Computed values

Formula; Symmetry; Functional; Result; observed
Fe2GeO4; Fd-3m; DFT-HSE06; "MFP below which phonons contribute 50% of κ_lat at 300 K (HSE06, BTE) 40.4 nm; four-phonon scattering fraction for heat-carrying phonons at 300 K (BTE, HSE06) 3.4 %; HSE06 gain in phonon thermal conductivity at 300 K on removing isotope scattering 0.74 %"; -
Ta2Pd; Fmmm; r²SCAN, from the Fermi surface; direction-averaged plasma frequency 5.79 eV; -
triclinic Ag2CdZn3Ga2Se8; #1; DFT-HSE06; lattice thermal conductivity along the most conductive direction at 300 K from the Boltzmann transport equation with HSE06 2.82 W m-1 K-1; -
NiSbSe; P213; r²SCAN+rVV10; "crystal density 7.69 g/cm^3; decomposition energy (negative if stable) -28 meV per atom; cohesive energy E_c 3.80 eV/atom; total DOS at the Fermi energy 0.45 per eV per atom"; -
trigonal NaCu4S4; #164; DFT-r2SCAN; "r2SCAN electron-phonon resistivity at 300 K in the lowest-resistivity direction 18.96 micro-ohm cm; resistivity ratio of the least conductive to the most conductive direction at the r2SCAN level 197.46; Ziman resistivity ρ_e-ph at T = 77 K (r²SCAN) 4.81 micro-ohm cm; temperature coefficient of the phonon-limited resistivity at 300 K in r2SCAN 0.368 % per K; Drude relaxation time at 300 K (r2SCAN) 21.0 fs; ħω_p (r²SCAN) 2.87 eV"; -
B2 CsAu; -; DFT-r2SCAN; "crystal density 6.97 g/cm^3; decomposition energy (negative if stable) 6 meV per atom"; density 7.065 g/cm³ (CsCl type)
orthorhombic Zn2SnGeN4; #31; DFT-HSE06; calculated electronic band gap 1.94 eV; -
orthorhombic Li2GeTe3; #36; HSEsol; E_form -0.58 eV/atom; -